First-principles data

Calculations on Cd substituting for Al in HfGaAl2 [I4/mmm] (1 in 18) with PET-OMAD-S (machine-learned potential) yield a substitution energy of 0.73 eV.
Calculations on Pd substituting for Al (site 2 of 2) in D022 TiAl3 [I4/mmm] (1 in 27) with vdW-DF3-opt1 (remark: doubtful: it includes the strain energy of another functional's geometry) yield a substitution energy of -0.19 eV.
With PBEsol, we obtain for an As atom occupying an O lattice site (next to 2 Sc and 1 Ta) in wolframite-type ScTaO4 (1 in 16) a substitution energy of 8.01 eV.
Calculations on a Cu atom occupying a Hg lattice site in Cd2HgZnS4 [Pm, No. 6] (1 in 4) with r2SCAN yield a substitution energy of 0.41 eV.
Calculations on an Ag atom occupying a Ru lattice site (site 1 of 3) in high-temperature Ru2Ge3 (1 in 16) with N12 (remark: doubtful: it includes the strain energy of another functional's geometry) yield a substitution energy of 3.56 eV.
With LDA, we obtain for a Sb atom occupying a Ge lattice site (4-fold site) in GeS [Amm2, No. 38] (1 in 12) (remark: doubtful: it includes the strain energy of another functional's geometry) a substitution energy of 0.38 eV.
With r2SCAN, we obtain for In substituting for Si in Nb5Si3 [P63/mcm] (1 in 12) a substitution energy of 2.21 eV.
Calculations on a C atom occupying a N lattice site in Ti4InGeN2 [P-6m2, No. 187] (1 in 8) with r2SCAN yield a substitution energy of 1.35 eV.
Calculations on an Ag atom occupying a Zn lattice site in BaYZn2Ge2 [P63/mmc, No. 194] (1 in 12) with r2SCAN yield a substitution energy of 0.19 eV.
Calculations on a N atom occupying an O lattice site (site 2 of 4) in CaTiGe2O7 [C2, No. 5] (1 in 21) with SevenNet-l3i5 (machine-learned potential) yield a substitution energy of 4.68 eV.
With r²SCAN+SOC, we obtain for a Sn atom occupying a Ge lattice site in Y2CdGe2 [P4/mbm, No. 127] (1 in 12) (remark: doubtful: it includes the strain energy of another functional's geometry) a substitution energy of 0.57 eV.
Calculations on a Sb atom occupying a Mg lattice site in Cs3MgH5 [I4/mcm, No. 140] (1 in 4) with PBEsol yield a substitution energy of 2.35 eV.
Calculations on Sc substituting for Hf in Hf2TaRu [P4/mmm] (1 in 16) with r2SCAN yield a substitution energy of 0.26 eV.
With r²SCAN+SOC, we obtain for a Ga atom occupying a Ti lattice site in AlB2-type TiB2 [P6/mmm, No. 191] (1 in 8) a substitution energy of 5.74 eV.
With HSE06, we obtain for a Mo atom occupying a Ti lattice site in L12 TiIr3 (1 in 8) (remark: doubtful: it includes the strain energy of another functional's geometry) a substitution energy of 1.30 eV.
With LAK, we obtain for Au substituting for Cu in CuF3 [R-3c] (1 in 8) (remark: doubtful: it includes the strain energy of another functional's geometry) a substitution energy of 1.58 eV.
With PET-OMat-S (machine-learned potential), we obtain for an Ir atom occupying a Sr lattice site in tetragonal SrTiO3 (1 in 8) a substitution energy of 10.59 eV.
Calculations on a Ni atom occupying a Cr lattice site (site 1 of 3) in TlCr5Se8 [P-1, No. 2] (1 in 10) with HSE06 yield a substitution energy of 1.24 eV.
Calculations on Ge substituting for As (site 1 of 5) in Ga3Al4P2As5 [R3m] (1 in 15) with r2SCAN yield a substitution energy of 1.51 eV.
Calculations on an I atom occupying a Te lattice site in KYTe2 [R-3m, No. 166] (1 in 14) with PBEsol yield a substitution energy of 0.16 eV.
Calculations on a Ge atom occupying an O lattice site in corundum-type Ga2O3 (1 in 24) with r²SCAN+rVV10 yield a substitution energy of 8.94 eV.
With HSE06, we obtain for a Sb atom occupying a Fe lattice site in full-Heusler Co2FeAl (1 in 8) (remark: doubtful: it includes the strain energy of another functional's geometry) a substitution energy of 1.14 eV.
With SOGGA11, we obtain for Mn substituting for Mo (site 2 of 2) in beta-MgMoO4 [C2/m] (1 in 4) a substitution energy of 3.70 eV.
With PBEsol, we obtain for Sc substituting for Ti in corundum-type Ti2O3 [R-3c] (1 in 16) a substitution energy of -1.21 eV.